{"formula": "rock-salt NaF", "sg": "Fm-3m", "xc": "DFT-PBEsol", "Poisson's ratio (Hill average)": 0.234, "longitudinal speed of sound in a polycrystal [km/s]": 5.710, "transverse speed of sound in a polycrystal [km/s]": 3.365, "elastic Debye temperature [K]": 477.9, "measured": "Poisson's ratio = 0.236 (NaCl structure, polycrystal, 298 K, Voigt-Reuss-Hill average of single-crystal constants, from single-crystal elastic constants), longitudinal speed of sound = 5.66 km/s (rock salt, polycrystal), transverse speed of sound = 3.33 km/s (cubic, single crystal, 298 K), Debye temperature = 492 K (NaCl structure, 298 K, from elastic constants)"}
{"formula": "WMo3SeTe7", "sg": "#6", "case": "+1.6% (001) biaxial strain", "xc": "r2SCAN+D3(BJ)", "lattice constant a [Å]": 6.340, "lattice constant b [Å]": 3.523, "lattice constant c [Å]": 13.66, "density [g/cm³]": 7.862, "mean distance to the nearest neighbour [Å]": 2.715, "shortest distance from Te to its first shell of neighbours [Å]": 2.698}
{"formula": "K3SI", "sg": "#146", "xc": "PET-MAD-S 1.6 (machine-learned potential)", "remark": "without LO-TO splitting", "highest zone-center phonon [cm-1]": 221}
{"formula": "Li4TaBiV2O12", "sg": "#146", "case": "+0.8% (0001) biaxial strain", "xc": "mBJ", "computed smallest direct gap [eV]": 2.428}
{"formula": "CSi2O6", "sg": "C2", "xc": "r2SCAN0", "computed smallest direct gap [eV]": 9.699}
{"formula": "SiGe3", "sg": "#156", "case": "under biaxial strain of +1.5% in the (0001) plane, other dimensions fixed", "xc": "PBEsol0", "computed band gap [eV]": 1.37}
{"formula": "Ti3Co3GeSi2", "sg": "#189", "xc": "WC", "density of states within about 0.2 eV of the Fermi level [states/eV per atom]": 0.769, "largest spin moment on one atom [μB]": 0.000}
{"formula": "Ag2NiPtO4", "sg": "#7", "xc": "PBE+U", "magnetic moment [μB/atom]": 0.00}